First-principles data

Ca2MgAl (Fm-3m) was studied in r2SCAN (remark: metallic, and in good metals electrons carry most of the heat), where its bulk-to-shear modulus ratio equals 1.46, its longitudinal elastic wave velocity (v$_l$) equals 5.74 km s⁻¹, its transverse speed of sound equals 3.43 km s⁻¹, its average acoustic velocity equals 3.80 km s⁻¹, its T$_{Debye}$ equals 373 K and its theoretical minimum κ$_L$ equals 0.76 W/m-K.
V$_2$S$_3$ (P2$_1$/c) was studied in r2SCAN, where its bulk-to-shear modulus ratio equals 1.36, its longitudinal elastic wave velocity (v$_l$) equals 6.03 km s⁻¹, its transverse speed of sound equals 3.67 km s⁻¹, its average acoustic velocity equals 4.06 km s⁻¹, its T$_{Debye}$ equals 468 K and its theoretical minimum κ$_L$ equals 1.1 W/m-K.
Within r2SCAN, La$_3$Si$_2$O$_8$F (C2/c) is found to have a bulk-to-shear modulus ratio of 2.54, a longitudinal elastic wave velocity (v$_l$) of 5.77 km s⁻¹, a transverse speed of sound of 2.93 km s⁻¹, an average acoustic velocity of 3.29 km s⁻¹, a T$_{Debye}$ of 404 K and a theoretical minimum κ$_L$ of 1.1 W/m-K.
La$_3$Si (Cmcm) was studied in r2SCAN (remark: metallic, and in good metals electrons carry most of the heat), where its bulk-to-shear modulus ratio equals 1.82, its longitudinal elastic wave velocity (v$_l$) equals 3.24 km s⁻¹, its transverse speed of sound equals 1.83 km s⁻¹, its average acoustic velocity equals 2.03 km s⁻¹, its T$_{Debye}$ equals 189 K and its theoretical minimum κ$_L$ equals 0.37 W/m-K.
Within r2SCAN, Sm$_2$O$_2$S (P$\bar{3}$m1) is found to have a bulk-to-shear modulus ratio of 1.88, a longitudinal elastic wave velocity (v$_l$) of 5.52 km s⁻¹, a transverse speed of sound of 3.08 km s⁻¹, an average acoustic velocity of 3.43 km s⁻¹, a T$_{Debye}$ of 391 K and a theoretical minimum κ$_L$ of 0.95 W/m-K.
Within r²SCAN+rVV10, lizardite (Mg$_3$Si$_2$O$_5$(OH)$_4$) (P31m) is found to have a bulk-to-shear modulus ratio of 2.21, a longitudinal elastic wave velocity (v$_l$) of 6.93 km s⁻¹, a transverse speed of sound of 3.68 km s⁻¹, an average acoustic velocity of 4.12 km s⁻¹, a T$_{Debye}$ of 573 K and a theoretical minimum κ$_L$ of 1.7 W/m-K. In experiments on Mg3Si2O5(OH)4 (serpentine), the longitudinal speed of sound is 6.63 km/s, the transverse speed of sound is 3.74 km/s and the Debye temperature is 540 K (from elastic constants).
Within r²SCAN+U, BaNd2NiO5 (Immm) is found to have a bulk-to-shear modulus ratio of 2.08, a longitudinal elastic wave velocity (v$_l$) of 5.55 km s⁻¹, a transverse speed of sound of 3.00 km s⁻¹, an average acoustic velocity of 3.35 km s⁻¹, a T$_{Debye}$ of 406 K and a theoretical minimum κ$_L$ of 1.1 W/m-K.
Ba2ZnSn (Fm-3m) was studied in r2SCAN, where its bulk-to-shear modulus ratio equals 1.43, its longitudinal elastic wave velocity (v$_l$) equals 3.15 km s⁻¹, its transverse speed of sound equals 1.90 km s⁻¹, its average acoustic velocity equals 2.10 km s⁻¹, its T$_{Debye}$ equals 188 K and its theoretical minimum κ$_L$ equals 0.35 W/m-K.
Ti3Nb4Mo2 (C2/m) was studied in r2SCAN (remark: metallic, and in good metals electrons carry most of the heat), where its bulk-to-shear modulus ratio equals 4.46, its longitudinal elastic wave velocity (v$_l$) equals 5.26 km s⁻¹, its transverse speed of sound equals 2.18 km s⁻¹, its average acoustic velocity equals 2.47 km s⁻¹, its T$_{Debye}$ equals 286 K and its theoretical minimum κ$_L$ equals 0.81 W/m-K.
Within r2SCAN, Sr$_3$In$_2$Sn$_2$ (Immm) (remark: metallic, and in good metals electrons carry most of the heat) is found to have a bulk-to-shear modulus ratio of 1.53, a longitudinal elastic wave velocity (v$_l$) of 3.67 km s⁻¹, a transverse speed of sound of 2.17 km s⁻¹, an average acoustic velocity of 2.40 km s⁻¹, a T$_{Debye}$ of 221 K and a theoretical minimum κ$_L$ of 0.42 W/m-K.
CaCoOS (P63mc) was studied in r2SCAN, where its bulk-to-shear modulus ratio equals 2.09, its longitudinal elastic wave velocity (v$_l$) equals 5.90 km s⁻¹, its transverse speed of sound equals 3.19 km s⁻¹, its average acoustic velocity equals 3.56 km s⁻¹, its T$_{Debye}$ equals 415 K and its theoretical minimum κ$_L$ equals 1.0 W/m-K.
Ba$_3$Y$_4$O$_9$ (R32) was studied in r2SCAN, where its bulk-to-shear modulus ratio equals 2.18, its longitudinal elastic wave velocity (v$_l$) equals 5.65 km s⁻¹, its transverse speed of sound equals 3.02 km s⁻¹, its average acoustic velocity equals 3.37 km s⁻¹, its T$_{Debye}$ equals 390 K and its theoretical minimum κ$_L$ equals 0.98 W/m-K.
Cr$_4$GeSe$_8$ (R$\bar{3}$m) was studied in r2SCAN (remark: metallic, and in good metals electrons carry most of the heat), where its bulk-to-shear modulus ratio equals 1.72, its longitudinal elastic wave velocity (v$_l$) equals 3.83 km s⁻¹, its transverse speed of sound equals 2.19 km s⁻¹, its average acoustic velocity equals 2.43 km s⁻¹, its T$_{Debye}$ equals 259 K and its theoretical minimum κ$_L$ equals 0.58 W/m-K.
Within r²SCAN+rVV10, NaZn(OH)$_3$·3H$_2$O (P$\bar{1}$) is found to have a bulk-to-shear modulus ratio of 2.73, a longitudinal elastic wave velocity (v$_l$) of 4.53 km s⁻¹, a transverse speed of sound of 2.24 km s⁻¹, an average acoustic velocity of 2.52 km s⁻¹, a T$_{Debye}$ of 370 K and a theoretical minimum κ$_L$ of 1.2 W/m-K.
Within r2SCAN, V2Rh3Pd (Cmmm) (remark: metallic, and in good metals electrons carry most of the heat) is found to have a bulk-to-shear modulus ratio of 2.05, a longitudinal elastic wave velocity (v$_l$) of 6.18 km s⁻¹, a transverse speed of sound of 3.36 km s⁻¹, an average acoustic velocity of 3.74 km s⁻¹, a T$_{Debye}$ of 466 K and a theoretical minimum κ$_L$ of 1.3 W/m-K.
Within r²SCAN+rVV10, Fr$_2$AgScBr$_6$ (Fm$\bar{3}$m) is found to have a bulk-to-shear modulus ratio of 2.37, a longitudinal elastic wave velocity (v$_l$) of 2.91 km s⁻¹, a transverse speed of sound of 1.52 km s⁻¹, an average acoustic velocity of 1.70 km s⁻¹, a T$_{Debye}$ of 158 K and a theoretical minimum κ$_L$ of 0.32 W/m-K.